Formula & Symmetry & Case & Functional & Remark & Result \\
\hline
the gas-phase silylation RuCl4 + SiH2Cl2 → Ru(SiHCl2)Cl3 + HCl & - & - & transition-state theory with Eckart tunneling on ωB97M-V//ωB97X-D3(BJ) & not checked against measurements; a ground state's spin is unsure; part of the path wasn't followed, so the barrier may be higher; needs a change of spin, so may be far slower; a path in another spin may be far faster & log10 of the high-pressure rate constant k∞ (cm³ molecule⁻¹ s⁻¹) on the singlet potential energy surface at T = 100 °C -26.7; log10 of the high-pressure rate constant k∞ (cm³ molecule⁻¹ s⁻¹) on the singlet potential energy surface at T = 200 °C -24.1; log10 of the high-pressure rate constant k∞ (cm³ molecule⁻¹ s⁻¹) on the singlet potential energy surface at T = 300 °C -22.3; log10 of the high-pressure rate constant k∞ (cm³ molecule⁻¹ s⁻¹) on the singlet potential energy surface at T = 400 °C -21.0 \\
chlorine-on-oxygen substitutional defect in amorphous indium-gallium-zinc oxide (In:Ga:Zn molar ratio of 4:2:3) & - & - & HSE06 & a learned potential made the glass; not checked against measurements & σ(ΔE_rxn) over sites for filling V_O from ½Cl2 (q = +2 → +1, EF = EC) 0.51 eV \\
interstitial O near the interface of amorphous HfO2 on amorphous InGaZn4O7 & - & 0.1 Å into the amorphous InGaZn4O7 from interface 2, bonded to 2 O at charge +2, bonded to 1 Ga + 1 Hf + 1 Zn at charge -2 & HSE06 & one site in one model & net spin magnetic moment in charge state -2 0.00 Bohr magnetons; distance from the O atom to its nearest bonded neighbor, Ga, in the -2 charge state 1.858 Å; IAO charge on the oxygen atom (q = -2) -0.99 e \\
Ga2O3 in the amorphous state & - & O atom (bonded to 3 Ga; 2.99 Å from the defect) at an O vacancy holding two H (charge +2; as one H on metal and a hydroxyl; the missing O was bonded to 3 Ga; nearest metals Ga at 1.9 Å, Ga at 2.3 Å, Ga at 2.5 Å, Ga at 2.7 Å and Ga at 2.9 Å) & r²SCAN & not checked against measurements; a learned potential made the glass; without the cell's charged background, about 0.2 eV higher per unit of positive charge; with the core hole its sign may differ & initial-state chemical shift of the O 1s binding energy from its mean in the defect-free film -0.14 eV; initial-state O 1s core-level shift (CLS) from the same atom's binding energy in the pristine structure -0.05 eV \\
hexagonal La2O3 & P-3m1 & Cu on La's site, charge -1, spin 1/2, about Cs symmetry, nucleus: La with 7 O at 2.36 to 2.82 Å, 4.03 Å from the atom with the most spin, mean of 2 alike & DD-PBE0 on HSE06 geometries & hardly checked against measurements for such a metal; the isotropic part lacks core polarization & A_iso(¹³⁹La) 9.66 MHz; ¹³⁹La dipolar hyperfine term A_dip (A∥ = A_iso + 2A_dip) 1.98 MHz \\
rutile SnO2 & P42/mnm & Ca on Sn's site, charge 0, spin 1, about C2v symmetry, nucleus: O with 2 Sn at 2.13 to 2.14 Å and 1 Ca at 2.38 Å, with the most spin, mean of 2 alike & HSE06 & - & smallest-magnitude principal value of the ¹⁷O hyperfine tensor 40.2 MHz; ¹⁷O HFC principal value Aii (second largest in magnitude) 42.0 MHz; largest-magnitude principal value of the ¹⁷O hyperfine tensor -157 MHz; core-polarisation term of the isotropic ¹⁷O HFCC 56.3 MHz \\
a bilayer of GaSe-type Ga2SSe (Se-Ga-Ga-S from the bottom) on GaS sliding from AbbA BaaB to AbbA CbbC stacking & - & sites lettered from the bottom, anions in capitals, strained to a common lattice & optB86b-vdW & not checked against measurements; sensitive to the choice of valence shells & interlayer binding energy (in AbbA BaaB stacking) 18.94 meV/Å²; sliding barrier height leaving AbbA BaaB stacking 12.97 meV per unit cell; sliding barrier per area (out of AbbA BaaB stacking) 1.133 meV/Å²; ΔE_slide from AbbA CbbC stacking 12.19 meV per unit cell; peak interlayer shear stress (out of AbbA BaaB stacking) 260 MPa \\
gas-phase protolysis ScCp2Cl + CH3OH → Sc(CH3O)CpCl + CpH & - & - & r2SCAN-D4//ωB97X-D3(BJ) & the same calculation in ωB97M-V missed its lab check on activation energies; the saddle lies below the separated products & activation enthalpy ΔH‡ at 298 K for the singlet pathway from isolated reactants 3.8 kJ/mol \\
gas-phase dissociation SiCl3(hmds)⁺ → SiCl2(hmds)⁺ (rearranged) + Cl & - & hmds: bis(trimethylsilyl)amido & ωB97M-V//ωB97X-D3(BJ) & not checked against measurements & D(0 K) 1.38 eV \\
OH-terminated 4H-SiC(0001), one OH per outermost Si atom & - & ordered monolayer of the silanetriol C6H8O3Si (O-H* + R-Si(OH)3 → O-Si(OH)2R* + H2O, R = phenyl), molecular coverage 4.88 nm⁻², 2 per periodic cell & rev-vdW-DF2 & this kind of calculation missed its lab check; on the hexagonally stacked one of this polytype's two terraces; such changes were mostly too negative; the silanes aren't cross-linked; the uncoated slab has two close forms, which differ in work function & work function shift relative to the uncoated surface, from the vacuum potential step in the absence of band bending -0.13 eV \\
gaseous YCl3(py) & - & name: trichloro(pyridine)yttrium & ωB97X-D3(BJ) & - & Hirshfeld charge on Y 0.64 e; per-atom Cl Hirshfeld charge -0.32 e; HPA charge on the py ligand 0.34 e \\
α-cristobalite SiO2(101) with a single-silanol density of 4.9 nm⁻² & - & band of the O-H stretch of hydrogen-bonded OH bonded to Si (the higher in wavenumber of 2 such; one mode per cell) at the reacting site after the step O-H* + SiMe3(OEt) → O-SiMe2(OEt)* + CH4, simulation cell of 1.6 nm² & PBEsol & not checked against measurements; the product may have lower forms & IIR per cell (E ⊥ surface) 210 km/mol \\
gaseous Sn(SiClF2)Cl & - & - & ωB97X-D3(BJ) & - & electric dipole magnitude 3.46 D \\
protonolysis reaction ZrHCl3(g) + H2(g) → ZrH2Cl2(g) + HCl(g) & - & - & PW6B95-D3(BJ)//ωB97X-D3(BJ) & the same calculation in ωB97M-V missed its lab check on transition metals' reaction enthalpies & ΔH_rxn at 298 K 203.4 kJ/mol \\
elementary step BH3* → BH2* + H* on Br-covered Mo(321) with 7.2 preadsorbed Br atoms per nm² & - & A = 1.11 nm² & RPBE//rev-vdW-DF2 & not checked against measurements & reaction energy at infinite separation of the adsorbed species -0.51 eV \\
Sb6 cluster on Al(111) & - & most stable flat-lying geometry & r2SCAN+rVV10 & - & minimum Sb–Sb distance within the cluster 3.08 Å; min. distance to a surface aluminum atom 2.68 Å; net spin magnetisation of the cluster by Hirshfeld partitioning 0.0 Bohr magnetons; cluster/support interaction energy with the isolated cluster kept at its adsorbed geometry (positive for attraction) 12.13 eV \\
8-formula-unit perovskite SrHfO3 cell containing 1 In and 1 Nb in place of Hf atoms & - & minimum-energy configuration among those sampled, fully optimized, P-1 symmetry, a ≤ b ≤ c in pseudocubic notation & PBEsol & not checked against measurements & cell length a 4.058 Å; length of lattice vector b 4.067 Å; lattice parameter c 4.077 Å; volume per f.u. 67.29 Å3; average cation–anion–cation bond angle between linked octahedra 156.4 deg; largest deviation of α, β or γ from 90° 0.4 deg \\
one scandium atom on free-standing monolayer 1H-MoSe2 with oxygen in place of one selenium of the upper face & - & - & r2SCAN+rVV10 & not checked against measurements & penetration barrier through the sheet from the most stable site 2.79 eV \\
one Cl atom replacing one O atom in amorphous In-Ga oxide (In:Ga atomic ratio 2:1) & - & O site with Ga–O bonds of 1.85 and 2.23 Å and In–O bonds of 2.17 and 2.18 Å before substitution & DD-PBE0 & a learned potential made the glass; not checked against measurements; one site in one model & Fermi level, counted upwards from the conduction band minimum, at which the ion takes two electrons and parts into a neutral O vacancy and a distant ion (charge +1) 0.18 eV \\
Al1 As1 & F-43m, cubic & [111] tensile test at a constant confining pressure of 8 GPa, other stresses relaxed, stress and strain measured from the hydrostatically compressed state & RPBE & not checked against measurements & ideal tensile strength (first maximum of the true stress) 21.5 GPa; critical engineering strain εc at peak tensile stress 22.5 % \\
fluorinated anatase TiO2(101) with an F coverage of 10.3 nm⁻² & - & reaction Ti* + 4 F* + SiI4(g) → Ti vacancy + TiF3I(g) + SiFI3(g) at a top Ti atom (originally bonded to 4 O and 2 F), cell area 1.16 nm² & RPBE//r2SCAN+rVV10 & r2SCAN+rVV10 missed its lab check on which materials etch & overall reaction energy per atom removed 1.03 eV \\
breaking of the germanium-hydrogen bond in GeH2(SiH3)-H (a molecular model of SiGe) by the F⁻ ion in water & - & with 3 extra water molecules treated explicitly, 1 mol L⁻¹ etchant, direct pathway involving no adduct & ωB97M-V/C-PCM//B3LYP-D4 & this method missed its lab check; ωB97M-V's barriers for Ge and SiGe are far above those from measured etch rates & log10 of the pseudo-first-order Eyring rate constant per bond in s⁻¹ at 25 °C and 1 mol/L etchant -16.3 \\
CoCp2 adsorbed on hydroxylated wurtzite ZnO(0001), with 5.6 bridging OH per nm² & - & coverage 0.92 per nm², reacted: split into CoC5H5 (on O) and C5H5 (on Zn), 5 Co-C bonds opened & r2SCAN+rVV10 & not checked against measurements; the slab has an unscreened polarization field; other products may be lower & E_ads for reactive adsorption from the gas phase (negative if exothermic) -1.73 eV \\
amorphous indium zinc oxide with an atomic In:Zn ratio of 1:1 & - & In atom (bonded to 5 O at 2.10 to 2.22 Å) (the higher in coupling of 2 such), non-defective cell, melt-quench realization 7 & HSE06 on r2SCAN geometries & such values missed their lab check, which had only other elements; a learned potential made the glass & nuclear quadrupole interaction constant C_Q(¹¹⁵In) 240 MHz \\